DFT results

formula & symmetry & functional & remark & computed E$_{gap}$ [eV] \\
\hline
MgZnS2 & P-4m2 & HSE06 hybrid DFT & - & 3.8 \\
Li$_2$Mg$_2$Zr$_2$Ir$_2$Sn$_3$ & P-3m1 & r2SCANh & - & 0.0 \\
ordered Na$_{0.125}$Li$_{0.875}$Mg$_{0.5}$Cd$_{0.5}$Bi & I-4m2 & r2SCAN+rVV10 & without spin-orbit coupling & 0.2 \\
LiAlTiO$_4$ (lithium aluminum titanium oxide) & P2$_1$2$_1$2$_1$ & r2SCANh & - & 4.9 \\
T2-MgAl$_2$C$_2$ & - & r2SCANh & - & 2.6 \\
ordered Mg$_{0.25}$Hg$_{0.25}$Cd$_{0.5}$S & I-42m & HSE06 hybrid DFT & - & 2.2 \\
Mg$_2$ZnO$_3$ (magnesium zinc oxide) & Immm & DD-RSH-CAM with spin-orbit coupling & - & 6.5 \\
BeNb$_2$SiO$_8$ & I-4m2 & HSE06 hybrid DFT & - & 4.0 \\